First-principles data

Crystal & Space group & System & Theory & Remark & Result \\
\hline
hafnon (HfO₄Si) & - & titanium–nitrogen complex (TiHf–NO) & HSE06 & N_O–Ti_Hf(+4) may not be converged; the host may rearrange around N_O–Ti_Hf(+4) & binding energy (positive if they attract) (N_O(+4) + Ti_Hf(0) → N_O–Ti_Hf(+4)) 1.09 eV \\
MgMo₂O₅(110) surface & Cmcm & 2 O termination above O, from the bulk band edges & r2SCAN+U & - & electron affinity 3.2 eV \\
Ba2CaWO6 & I4/m & (110) surface, ending in O over CaWO2, from the bulk band edges & HSE06 & - & ionization potential 6.5 eV \\
cubic NZr & - & dilute As solute & r2SCAN & it replaces N; with a chemical potential of -3.43 eV for the replaced atom & heat of solution from its element 1.36 eV \\